Computed values

When monoclinic La3Pd4Si2 (C2/m) is calculated with r2SCAN, the number of 3p electrons per silicon atom in filled states is 2.9 and the Si 3p-band center vs. E_F (occupied states) is -2.84 eV.

We ran r2SCAN on CaSnGe (Cmcm) and found that its number of 5s electrons per tin atom in filled states is 1.6, its Sn 5s-band center vs. E_F (occupied states) is -6.95 eV, its number of 5p electrons per tin atom in filled states is 2.7, its Sn 5p-band center vs. E_F (occupied states) is -2.75 eV, its number of 4s electrons per germanium atom in filled states is 1.6 and its Ge 4s-band center vs. E_F (occupied states) is -8.45 eV.

We ran r²SCAN+rVV10 on triclinic C12H8Cl2CoN4S2 (P-1) and found that its number of 1s electrons per hydrogen atom in filled states is 0.6, its occupied H 1s band center relative to the valence band maximum is -7.12 eV, its number of 3p electrons per sulfur atom in filled states is 4.3, its occupied S 3p band center relative to the valence band maximum is -3.06 eV, its number of 3p electrons per chlorine atom in filled states is 5.0 and its occupied Cl 3p band center relative to the valence band maximum is -4.74 eV.

We ran r²SCAN+rVV10 on Na3InS3 (C2/c) and found that its number of 5s electrons per indium atom in filled states is 0.9, its occupied In 5s band center relative to the valence band maximum is -5.57 eV, its number of 5p electrons per indium atom in filled states is 1.6, its number of 3p electrons per sulfur atom in filled states is 5.0 and its occupied S 3p band center relative to the valence band maximum is -1.09 eV.

We ran r2SCAN on trigonal AgWAsO6 (P-31c) and found that its number of 4d electrons per silver atom in filled states is 9.9, its occupied Ag 4d band center relative to the valence band maximum is -1.21 eV, its number of 5d electrons per tungsten atom in filled states is 3.0, its occupied W 5d band center relative to the valence band maximum is -5.65 eV, its number of 4s electrons per arsenic atom in filled states is 0.7 and its occupied As 4s band center relative to the valence band maximum is -10.61 eV.

We ran r2SCAN on LaPt4Zn6 (P-6m2) and found that its number of 3d electrons per zinc atom in filled states is 10 and its Zn 3d-band center vs. E_F (occupied states) is -7.24 eV.

When orthorhombic Sc4PTe3 (Cmmm) is calculated with r2SCAN, the number of 3d electrons per scandium atom in filled states is 1.9, the Sc 3d-band center vs. E_F (occupied states) is -2.79 eV, the number of 3p electrons per phosphorus atom in filled states is 4.1, the P 3p-band center vs. E_F (occupied states) is -3.70 eV, the number of 5s electrons per tellurium atom in filled states is 1.7 and the Te 5s-band center vs. E_F (occupied states) is -12.49 eV.

We ran r2SCAN on hexagonal Ti4ZnAlN2 (P-6m2) and found that its number of 3d electrons per titanium atom in filled states is 2.8, its Ti 3d-band center vs. E_F (occupied states) is -2.40 eV, its number of 3d electrons per zinc atom in filled states is 9.9, its Zn 3d-band center vs. E_F (occupied states) is -7.02 eV, its number of 3p electrons per aluminum atom in filled states is 2.4 and its Al 3p-band center vs. E_F (occupied states) is -2.93 eV.

We ran r2SCAN on Gd4Hf3O12 (P-1) and found that its number of 2p electrons per oxygen atom in filled states is 4.9 and its occupied O 2p band center relative to the valence band maximum is -1.99 eV.

When tetragonal Sc3Bi2 (P4/m) is calculated with r²SCAN+rVV10, the number of 3d electrons per scandium atom in filled states is 1.9, the Sc 3d-band center vs. E_F (occupied states) is -1.75 eV, the number of 6s electrons per bismuth atom in filled states is 1.7, the Bi 6s-band center vs. E_F (occupied states) is -11.49 eV, the number of 6p electrons per bismuth atom in filled states is 4.0 and the Bi 6p-band center vs. E_F (occupied states) is -3.05 eV.

When cubic Hf3Sn (Pm-3m) is calculated with r2SCAN, the number of 5d electrons per hafnium atom in filled states is 3.1, the Hf 5d-band center vs. E_F (occupied states) is -1.81 eV, the number of 5s electrons per tin atom in filled states is 1.2, the Sn 5s-band center vs. E_F (occupied states) is -8.52 eV, the number of 5p electrons per tin atom in filled states is 3.0 and the Sn 5p-band center vs. E_F (occupied states) is -3.37 eV.

We ran r2SCAN on monoclinic Mg3RhGa3 (C2/m) and found that its number of 4d electrons per rhodium atom in filled states is 8.7, its Rh 4d-band center vs. E_F (occupied states) is -2.55 eV, its number of 4s electrons per gallium atom in filled states is 1.4, its Ga 4s-band center vs. E_F (occupied states) is -6.44 eV, its number of 4p electrons per gallium atom in filled states is 2.7 and its Ga 4p-band center vs. E_F (occupied states) is -2.97 eV.

When orthorhombic Ba2PtAg3 (Fmmm) is calculated with r2SCAN, the number of 5p electrons per barium atom in filled states is 6.0, the Ba 5p-band center vs. E_F (occupied states) is -13.81 eV, the number of 5d electrons per platinum atom in filled states is 9.5, the Pt 5d-band center vs. E_F (occupied states) is -2.13 eV, the number of 4d electrons per silver atom in filled states is 9.9 and the Ag 4d-band center vs. E_F (occupied states) is -4.80 eV.

When tetragonal Sr2Ga5Ge3 (P-4m2) is calculated with r2SCAN, the number of 4p electrons per germanium atom in filled states is 2.9 and the Ge 4p-band center vs. E_F (occupied states) is -3.85 eV.

When trigonal Mg4B2S6O25 (P-3) is calculated with r2SCAN, the number of 2p electrons per boron atom in filled states is 1.2, the occupied B 2p band center relative to the valence band maximum is -7.17 eV, the number of 3p electrons per sulfur atom in filled states is 1.2, the occupied S 3p band center relative to the valence band maximum is -6.44 eV, the number of 2p electrons per oxygen atom in filled states is 5.0 and the occupied O 2p band center relative to the valence band maximum is -3.12 eV.

When monoclinic LiWO3 (C2/m) is calculated with r²SCAN+U, the number of 5d electrons per tungsten atom in filled states is 3.3, the occupied W 5d band center relative to the valence band maximum is -4.73 eV, the number of 2p electrons per oxygen atom in filled states is 4.9 and the occupied O 2p band center relative to the valence band maximum is -3.99 eV.

We ran r2SCAN on Ra2SrPoO6 (R-3) and found that its number of 6p electrons per polonium atom in filled states is 1.3, its occupied Po 6p band center relative to the valence band maximum is -3.92 eV, its number of 2p electrons per oxygen atom in filled states is 5.2 and its occupied O 2p band center relative to the valence band maximum is -1.29 eV.

When rhombohedral C2H30MgO18S2 (R-3) is calculated with r²SCAN+rVV10, the number of 3p electrons per sulfur atom in filled states is 1.3 and the occupied S 3p band center relative to the valence band maximum is -5.56 eV.

We ran r²SCAN+rVV10 on chloraluminite (AlCl3·6H2O) and found that its number of 3p electrons per chlorine atom in filled states is 5.6 and its occupied Cl 3p band center relative to the valence band maximum is -0.78 eV.

When monoclinic Au5SnSb2 (P21/m) is calculated with r2SCAN, the number of 5s electrons per antimony atom in filled states is 1.8, the Sb 5s-band center vs. E_F (occupied states) is -9.51 eV, the number of 5p electrons per antimony atom in filled states is 3.5 and the Sb 5p-band center vs. E_F (occupied states) is -3.71 eV.

When orthorhombic ScTi5Pd6 (Immm) is calculated with r2SCAN, the number of 3d electrons per scandium atom in filled states is 1.8, the Sc 3d-band center vs. E_F (occupied states) is -2.56 eV, the number of 3d electrons per titanium atom in filled states is 2.8, the Ti 3d-band center vs. E_F (occupied states) is -1.79 eV, the number of 4d electrons per palladium atom in filled states is 9.2 and the Pd 4d-band center vs. E_F (occupied states) is -3.84 eV.

We ran r²SCAN+U+rVV10 on monoclinic KTiSn2Cl8 (P2/m) and found that its number of 3p electrons per potassium atom in filled states is 6.0, its occupied K 3p band center relative to the valence band maximum is -12.44 eV, its number of 3d electrons per titanium atom in filled states is 2.4, its occupied Ti 3d band center relative to the valence band maximum is -2.40 eV, its number of 5s electrons per tin atom in filled states is 1.9 and its occupied Sn 5s band center relative to the valence band maximum is -5.08 eV.

When monoclinic Fe2Pd8Zn (C2/m) is calculated with r2SCAN, the number of 3d electrons per iron atom in filled states is 6.4, the Fe 3d-band center vs. E_F (occupied states) is -3.96 eV, the number of 4d electrons per palladium atom in filled states is 9.4, the Pd 4d-band center vs. E_F (occupied states) is -2.86 eV, the number of 3d electrons per zinc atom in filled states is 10 and the Zn 3d-band center vs. E_F (occupied states) is -7.08 eV.

We ran r2SCAN on orthorhombic MnAu14Zn (Amm2) and found that its number of 3d electrons per manganese atom in filled states is 5.4, its Mn 3d-band center vs. E_F (occupied states) is -3.71 eV, its number of 5d electrons per gold atom in filled states is 9.8, its Au 5d-band center vs. E_F (occupied states) is -4.43 eV, its number of 3d electrons per zinc atom in filled states is 10 and its Zn 3d-band center vs. E_F (occupied states) is -7.74 eV.